Calculated properties

r2SCAN+rVV10 gives the band of the Si-N stretch of NH2 bonded to Si (2 modes per cell) at the reacting site before the step N-HfCl(NH2)2* + NH3 → N-Hf(NH2)3* + HCl (earlier: HfCl4 binds at N-H and loses Cl as HCl, then NH3 replaces the grafted group's Cl with NH2, releasing HCl (twice)) on β-Si3N4(0001) with 6.0 NH2/nm² and 6.0 NH/nm² (cell covering 1.5 square nanometres) (remark: such values missed their lab check in r2SCAN+rVV10; less sure, as it couples to atoms that were held) a harmonic wavenumber of the band's lowest mode of 824 cm-1 and a harmonic wavenumber of the band's highest mode of 848 cm-1.

r2SCAN+rVV10 predicts that the band of the Al-O stretch of OH bonded to two Al (mixed with the bend of OH bonded to two Al; 3 modes per cell) at the reacting site after the step O-H* + MoCl5 → O-MoCl4* + HCl on hydroxylated (0001) surface of α-Al2O3 at a bridging OH coverage of 15.3 nm⁻² (cell covering 1.4 square nanometres) (remark: such values missed their lab check in r2SCAN+rVV10; the product may have lower forms; less sure, as it couples to atoms that were held) has a harmonic wavenumber of the band's lowest mode of 711 cm-1 and a harmonic wavenumber of the band's highest mode of 716 cm-1.

r2SCAN+rVV10 predicts that the band of the rock of CH3 bonded to Ge (2 modes per cell) at the reacting site before the step CH3* + H* → CH4(g) (at two bonded surface atoms (Ge-CH3 and Ge-H)) on otherwise H-covered Si(110) (1.3 nm² cell) has a harmonic wavenumber of the band's lowest mode of 775 cm-1 and a harmonic wavenumber of the band's highest mode of 797 cm-1.

r2SCAN+rVV10 predicts that the band of the Si-O stretch of OH bonded to Si (mixed with the bend of OH bonded to Si; motion of the slab's own bonds; 6 modes per cell) at the reacting site before the step O-H* + SiMe3(NMe2) → O-SiMe3* + HNMe2 on α-cristobalite SiO2(101) with 4.9 single silanols per nm² (1.6 nm² cell) (remark: such values missed their lab check in r2SCAN+rVV10) has a harmonic wavenumber of the band's lowest mode of 890 cm-1, a harmonic wavenumber of the band's highest mode of 956 cm-1, a harmonic wavenumber (as seen by a field normal to the surface) of 921 cm-1 and a harmonic wavenumber (as seen by a field parallel to the surface) of 913 cm-1.

r2SCAN+rVV10 predicts that the band of the antisymmetric deformation of CH3 bonded to C (2 modes per cell) at the reacting site after the step Pt(MeCp)Me3 → Pt(MeCp)Me2* + Me* on Ru(0001) with hcp-site O at one-quarter-monolayer coverage in a (2×2) arrangement (cell covering 1.0 square nanometres) (remark: such values missed their lab check in r2SCAN+rVV10; the product may have lower forms) has a harmonic wavenumber of the band's lowest mode of 1470 cm-1 and a harmonic wavenumber of the band's highest mode of 1482 cm-1.